Formula & Case & Functional & Remark & Result \\
\hline
near-interfacial V_In defect containing 2 added H atoms, a-Al$_2$O$_3$ on a-In$_3$GaZn$_2$O$_8$ & 2.3 Å into the a-In$_3$GaZn$_2$O$_8$ from interface 1 & HSE06 & one site in one model; the glass itself may hold the carrier; this method missed its lab check & transition level above valence band of amorphous In3GaZn2O8 (+2/+1) 0.86 eV; transition level above valence band of amorphous In3GaZn2O8 (+1/-1) 1.67 eV \\
oxygen vacancy with incorporated nitrogen near the interface between amorphous HfO$_2$ and the amorphous In$_3$GaZn$_2$O$_8$ beneath it & 0.5 Å into the a-In$_3$GaZn$_2$O$_8$ from interface 1 & HSE06 & one site in one model; a metastable level; the glass itself may hold the carrier; this method missed its lab check & transition level above valence band of amorphous In3GaZn2O8 (+1/0) 1.28 eV \\